| formula | system | theory | distance from the Ta solute to the nearest Cu atom [Å] | Bader charge of solute Ta [e] | Hirshfeld magnetic moment of the Ta solute [μB] | V_Vor(Ta solute) [Å^3] |
|---|---|---|---|---|---|---|
| fcc Cu Σ11 (113)[11̄0] symmetric tilt grain boundary containing Ta solute | most stable site, one solute atom per 0.85 nm² | r²SCAN | 2.59 | 1.20 | 0.00 | 13.0 |